r2SCAN+rVV10 gives thorium ditelluride [P63/m, no. 176] a density of 8.00 g cm⁻³, a formation energy ΔE_cp relative to the most competing phases of 35 meV/atom and a cohesive energy of 5.20 eV atom⁻¹.

r2SCAN+rVV10 gives K3NbS4 [Pnma, no. 62] a density of 2.45 g cm⁻³, a formation energy ΔE_cp relative to the most competing phases of -157 meV/atom and a cohesive energy of 4.18 eV atom⁻¹.

DFT-r2SCAN predicts that BaNd2CoS5 [I4/mcm, no. 140] has a density of 5.10 g cm⁻³ and a formation energy ΔE_cp relative to the most competing phases of 7 meV/atom.

DFT-PBE gives CeHfRe4 [P-3m1, no. 164] a density of 16.16 g cm⁻³, a formation energy ΔE_cp relative to the most competing phases of 10 meV/atom, a cohesive energy of 7.24 eV atom⁻¹ and a total DOS at the Fermi energy of 1.01 per eV per atom.